Simulation summary

Task: estimate the r2SCAN meta-GGA result for an O atom (bonded to 3 In and 1 Zn; 2.61 Å from the defect) at an O vacancy (charge 0; the missing O was bonded to 3 In and 1 Zn; nearest metals In at 1.7 Å, Zn at 1.8 Å, In at 2.2 Å, In at 3.0 Å and In at 3.3 Å) in amorphous ternary oxide containing indium and zinc in a mole ratio of 2 to 1 (remark: not checked against measurements; a learned potential made the glass; it may ionize in a larger cell; with the core hole its sign may differ).
Answer: initial-state O 1s binding-energy shift (relative to its element's mean in the defect-free film) 0.54 eV and initial-state O 1s binding-energy shift (relative to the same atom without the defect) 0.14 eV

Task: estimate the transition-state theory on ωB97M-V//PBE0-D3(BJ) result for the gas-phase reaction AlCl3 + HF → AlFCl2 + HCl (remark: not checked against measurements; the saddle lies below the separated products; the reactants first form a complex; the barrier from the reactants' complex may be much higher).
Answer: log10 of the rate per molecule in s⁻¹ under 100 Pa of the co-reactant (300 °C) 6.7 and log10 of the rate per molecule in s⁻¹ under 100 Pa of the co-reactant (400 °C) 6.2

Task: estimate the r2SCAN ΔSCF on r2SCAN+rVV10 geometries result for a Cl atom (in Cl2Ge; bonded to Ge, and to Si of the surface) of reacted GeCl4 (split into Cl3Ge (on Ni and Si) and Cl (on Si)) on bare NiSi(010), in the setting Pnma, whose b is the shortest axis (coverage 0.89 per nm²) (remark: its lab check passed, but had no case like this; the thin slab distorts; the surface is metastable, as it has a lower form; other products may be lower).
Answer: core-level Cl 2p3/2 binding energy (from the Fermi level, calibrated to one measured line) 199.14 eV

Task: estimate the PBEsol + Boltzmann transport with a constant mean free path result for Hf<sub>4</sub>CuP (P4/mcc) (crystal structure from r2SCAN) (remark: the same calculation in r2SCAN missed its lab check).
Answer: apparent carrier density from the size of the mean Hall coefficient at 295 K 8.34 ×10²² cm⁻³ and Hall mobility at 295 K per nm of mean free path 0.478 cm²/(V s)

Q: What does HSE06 on r2SCAN+rVV10 geometries give for a 4-layer stack of MoS2 in AbA CaC AbA BcB stacking (sites lettered from the bottom, anions in capitals) (remark: not checked against measurements)?
A: The valence band maximum relative to the vacuum above (at Γ) is -5.839 eV, the share of the valence band maximum on layer 1 from the bottom is 8 %, the share of the valence band maximum on layer 2 from the bottom is 32 %, the share of the valence band maximum on layer 3 from the bottom is 45 %, the share of the valence band maximum on layer 4 from the bottom is 16 % and the conduction band minimum relative to the vacuum above (at K) is -4.319 eV.

Task: estimate the rev-vdW-DF2 result for an adlayer of CH3C on Rh(211) (1.07 nm² cell) (remark: the surface itself rearranges; a forced packing, past saturation).
Answer: mean formation energy per adsorbate (13.1 per nm², against CH4(g) and H2(g)) 2.61 eV

Q: What does DFT (PBEsol) give for monoclinic Hf<sub>0.5</sub>Zr<sub>0.5</sub>O<sub>2</sub> (P21/c) with uncompensated O vacancies on 6.25% of O sites (cell and ions relaxed to zero stress, single Hf<sub>16</sub>Zr<sub>16</sub>O<sub>60</sub> SQS cell) (remark: not checked against measurements)?
A: The mean static permittivity (at fixed strain) is 20.6, the mean optical permittivity is 6.43, the lowest principal static permittivity (at fixed strain) is 17.4, the middle principal static permittivity (at fixed strain) is 20.8 and the highest principal static permittivity (at fixed strain) is 23.7.

Q: What does PBEsol on HSE06 geometries give for a complex of phosphorus at the silicon position and carbon at the nitrogen position in β-trisilicon tetranitride (charge -1, spin 1/2, on the N site with 3 Si at a mean 1.74 Å, about Cs symmetry, nucleus: Si with 4 N at 1.71 to 1.75 Å, 2.91 Å from the atom with the most spin, mean of 2 alike) (remark: this charge is never the stable one; the isotropic part lacks core polarization)?
A: The isotropic ²⁹Si hyperfine coupling a is -17.5 MHz and the axial ²⁹Si hyperfine coupling b (A∥ = a + 2b) is -0.35 MHz.

Q: What does rev-vdW-DF2 give for molybdenum adatom layer on the silicon-terminated Mo<sub>5</sub>Si<sub>3</sub>(110) surface (A = 1.01 nm²) (remark: at best metastable in rev-vdW-DF2; lies above a mixture of thinner and denser layers in rev-vdW-DF2)?
A: The work function (15.9 per nm²) is 4.61 eV and the mean Bader charge per adsorbate (15.9 per nm²) is 0.04 e.

Task: estimate the RPBE-D3//r2SCAN+rVV10 result for O<sub>2</sub> on fluorinated m-HfO<sub>2</sub>(001) (7.6 bridging F/nm²) (adsorbed as the whole molecule, 0.95 per square nanometre) (remark: not checked against measurements; one of several forms of this termination; the surface is metastable, as it has a lower form).
Answer: adsorption energy (negative if bound) -0.07 eV

Q: What does ωB97M-V//ωB97X-D3(BJ) give for the fragmentation pathway [PtCl(CO)<sub>2</sub>]⁺ → Pt(CO)<sub>2</sub> + [Cl]⁺ (gas phase) (remark: not checked against measurements)?
A: The dissociation energy at 0 K is 6.70 eV.

Task: estimate the ωB97M-V/C-PCM//B3LYP-D4 result for the aqueous cleavage of the Si-O bond of Si(CH3)2(CH2OC(O)(C(CH3)(=CH2)))-OCH2CH3 by acid hydrolysis with H3O⁺ (microsolvated by 3 extra waters, 1 mol/L etchant, associative route) (remark: this method missed its lab check).
Answer: Gibbs energy of the reactant complex relative to the separated reactants (25 °C) 23.0 kJ/mol, Gibbs energy of the first transition state relative to the separated reactants (Si-O forms and H transfer, 25 °C) 64.6 kJ/mol, Gibbs energy of the intermediate relative to the separated reactants (adduct, 25 °C) 53.3 kJ/mol, Gibbs energy of the second transition state relative to the separated reactants (Si-O breaks and H transfer, 25 °C) 66.8 kJ/mol and Gibbs energy of the product complex relative to the separated reactants (25 °C) 15.1 kJ/mol

Q: What does ωB97M-V//ωB97X-D3(BJ) give for gaseous Ru(CO)4(N2) (name: tetracarbonyl(dinitrogen)ruthenium)?
A: The Ru 4d share of the extra electron's orbital in the fragmented anion is 35 %, the C 2p share of the extra electron's orbital in the fragmented anion is 30 %, the O 2p share of the extra electron's orbital in the fragmented anion is 14 %, the C 2s share of the extra electron's orbital in the fragmented anion is 11 %, the share of the extra electron's orbital in the fragmented anion that lies outside the free atoms' occupied shells is 7 % and the root-mean-square radius of the extra electron's orbital in the fragmented anion is 1.9 Å.

Task: estimate the HSE06-D3(BJ)//r2SCAN+rVV10 result for a full inhibitor layer of CF3COOH (bound by CF3COOH + OH* → C2O2F3* + H2O) on a-Al<sub>2</sub>O<sub>3</sub> with a surface OH coverage of 7.2 per nm² (1.11 nm² supercell, coverage of 3.6 molecules/nm²) (remark: r2SCAN+rVV10 missed its lab check on layers' densities and losses; one patch of a glass that a learned potential made; the slab has a lower form).
Answer: mean reaction energy per molecule -0.58 eV and reaction energy of putting back the most weakly held molecule -0.19 eV

Task: estimate the r2SCAN-D4//ωB97X-D3(BJ) result for the gas-phase electron-impact dissociative ionization GaH<sub>3</sub>(NH<sub>3</sub>) + e⁻ → H⁺ + GaH<sub>2</sub>(NH<sub>3</sub>) + 2e⁻ (remark: not checked against measurements).
Answer: thermochemical threshold energy at 0 K 17.05 eV

Task: estimate the r2SCAN+rVV10 result for the reaction HexSH → C6H13S* + H* (by S-H scission; HexSH = hexanethiol) on bare Cu(111) (0.88 nm² cell) (remark: not checked against measurements).
Answer: reaction energy (from the separated reactants to the adsorbed products, with the surface annealed) -2.18 eV

Task: estimate the optB88-vdW//rev-vdW-DF2 result for niobium adatom layer on the silicon-terminated NbSi<sub>2</sub>(10-12) surface (A = 1.53 nm²) (remark: not checked against measurements; the surface itself rearranges; at best metastable in rev-vdW-DF2; may be far too high, as forms that rebuild the surface were set aside).
Answer: mean formation energy per adsorbate (16.9 per nm², against Nb(s)) 0.27 eV

Task: estimate the binary-encounter-Bethe (BEB) theory on Hartree-Fock orbitals with an ωB97M-V threshold result for gaseous NbCl5(PH3) (name: pentachloro(phosphine)niobium) (remark: not checked against measurements; Hartree-Fock's electronic state may differ from DFT's).
Answer: electron-impact ionization rate coefficient (Maxwellian electrons, kT = 2 eV) 3.4e-16 m³/s, electron-impact ionization rate coefficient (Maxwellian electrons, kT = 3 eV) 3.5e-15 m³/s, electron-impact ionization rate coefficient (Maxwellian electrons, kT = 5 eV) 2.7e-14 m³/s and electron-impact ionization rate coefficient (Maxwellian electrons, kT = 10 eV) 1.5e-13 m³/s

Task: estimate the ωB97M-V//ωB97X-D3(BJ) result for the gas-phase dissociative electron attachment e⁻ + BaBr → Ba + Br⁻ (remark: not checked against measurements).
Answer: thermochemical threshold energy at 0 K 0.63 eV

Task: estimate the HSE06+rVV10 on r2SCAN+rVV10 geometries result for one Bi atom on free-standing graphene with a four-atom hole (one C and its three neighbours) (remark: the same calculation in r2SCAN+rVV10 missed its lab check).
Answer: binding energy (at its deepest site, against the free atom, positive if bound) 1.91 eV, energy relative to the free atom (at the transition state for passing through) 0.30 eV, energy relative to an adatom on the pristine sheet (at its deepest site) -1.72 eV and energy relative to an adatom on the pristine sheet (at the transition state for passing through) 0.50 eV

Q: What does DFT (PBEsol) give for AlN (wurtzite), Zn content 4.17% and Hf content 4.17% of cation sites (cell and ions relaxed to zero stress, single Al<sub>44</sub>Zn<sub>2</sub>Hf<sub>2</sub>N<sub>48</sub> SQS cell) (remark: the same calculation in r2SCAN+rVV10 missed its lab check)?
A: The optical permittivity perpendicular to c is 4.76 and the optical permittivity along c is 5.03.

Q: What does r2SCAN+rVV10 give for the reaction NH3(g) → NH2* + H* (dissociative adsorption; NH2 goes to the Ga atom and H to the N atom) at two bonded surface atoms (bare Ga and bare N) on clean In0.25Ga0.75N(10-10) (1.39 nm² cell) (remark: not checked against measurements; one random arrangement of the alloy)?
A: The adsorption energy before reaction (negative if bound) is -1.62 eV and the reaction energy (from the separated reactants to the product) is -2.01 eV.

Task: estimate the rev-vdW-DF2 result for Rh(CH3C(O)CC(CH3)O)(acac)2 adsorbed on Al/Rh-terminated RhAl(110) (acac: acetylacetonate) (remark: the surface itself rearranges; close to its periodic image, so may depend on the cell's size).
Answer: shortest bond from adsorbate Rh to surface Rh 2.63 Å, shortest bond from adsorbate Rh to surface Al 2.99 Å, shortest bond from adsorbate O to surface Al 1.87 Å, shortest bond from adsorbate O to surface Rh 2.39 Å, shortest bond from adsorbate C to surface Rh 2.11 Å and longest C-C bond length within the adsorbate 1.52 Å

Task: estimate the transition-state theory on HSE06-D3(BJ)//r2SCAN+rVV10 result for the reaction O-H* + SiMe3(NMe2) → O-SiMe3* + HNMe2 (SiMe3(NMe2) = (dimethylamino)trimethylsilane) on Cu<sub>2</sub>O(100) with 5.6 bridging OH/nm² (model of native copper oxide) (1.43 nm² supercell, gas pressure 10 Pa) (remark: not checked against measurements).
Answer: Arrhenius activation energy of desorption of the gaseous product (250 °C) 0.60 eV and log10 of the rate constant of desorption of the gaseous product in s⁻¹ (250 °C) 11.0

Task: estimate the B2GP-PLYP-D3(BJ)//ωB97X-D3(BJ) result for gaseous AlMe2(Me-amd) (name: (N,N'-dimethylacetamidinato)dimethylaluminium) (remark: not checked against measurements).
Answer: vertical ionization energy 8.10 eV and adiabatic ionization energy 7.78 eV

Task: estimate the PBEsol ΔSCF on r2SCAN+rVV10 geometries result for an O atom (in O2S; bonded to S, and to Si of the surface; accepting an H bond from O) of reacted SO2 (inserted into a surface Si-O bond) on amorphous SiO2 with 4.1 OH per nm² (coverage 0.69 per nm²) (remark: its lab check passed, but had no case like this; one small patch, and a learned potential made the glass; the surface is metastable, as it has a lower form; other products may be lower).
Answer: core-level O 1s binding energy (from the vacuum level of the adsorbate-free surface, calibrated to one measured line) 538.98 eV and core-level O 1s binding-energy shift (relative to the substrate's own line) 0.82 eV

Q: What does r2SCAN+rVV10 on rev-vdW-DF2 geometries give for an ordered monolayer of the alcohol C12H26O (R-OH → RO* + H*, R = dodecyl, H* on a surface anion) on clean anatase TiO<sub>2</sub>(101) surface (2.58 molecules per square nanometre, with 1 in the computational cell) (remark: not checked against measurements; protons moved, so the layer isn't quite the equation's product)?
A: The reaction energy per molecule (from the uncoated surface and the gas, negative if favourable) is -2.01 eV.

Task: estimate the HSE06-D3(BJ)//r2SCAN+rVV10 result for the reaction Cl* + H* → HCl(g) (recombinative desorption) at the two atoms of one dimer (Ge-Cl and Ge-H) on otherwise clean Si(001)-2×1, with its top two layers of Ge (surface supercell of 2.36 nm²) (remark: not checked against measurements).
Answer: reaction energy (to the separated products) 1.87 eV, reaction energy (to the adsorbed products, before desorption) 1.53 eV and desorption energy of the gaseous product 0.34 eV

Task: estimate the rev-vdW-DF2 result for Ta on B's site in free-standing monolayer h-BN (remark: the conduction band edge is a weakly bound state; such values missed their lab check).
Answer: transition level below conduction band (+2/+1) 6.07 eV and transition level below conduction band (+1/0) 2.58 eV

Q: What does DD-r2SCAN give for a germanium vacancy in alpha-quartz germanium(IV) oxide (P3<sub>1</sub>21) (ground-state configuration in each charge state) (remark: depends on the cell's size; not checked against measurements)?
A: The relaxation volume (charge 0) is -5.3 Å³, the slope of the formation energy with tensile biaxial strain in the (001) plane (charge 0) is -100 meV/%, the slope of the formation energy with tensile strain under uniaxial stress along [100] (charge 0, minimum over orientations) is -79 meV/% and the slope of the formation energy with tensile strain under uniaxial stress along [100] (charge 0, maximum over orientations) is 18 meV/%.

Q: What does rev-vdW-DF2 give for the reaction MoO(Cp)* → Mo(Cp)* + O* on Mo(110) (remark: this method puts whole depositions too far uphill)?
A: The reaction energy (each species adsorbed separately) is -0.11 eV.

Task: estimate the PBEsol on r2SCAN geometries result for slip by 1/2[1-11] on the (110) plane in NiGa (Pm-3m) (remark: not checked against measurements).
Answer: fault energy after the whole slip (relaxed only along the normal) 521 mJ/m²